With HSE06 + spin-orbit coupling, we obtain for CuInZrSe3 (space group Cmcm) an intrinsic carrier conc. (T = 600 K) of 5.5e+16 cm^-3 and an intrinsic carrier conc. (T = 900 K) of 1.4e+18 cm^-3.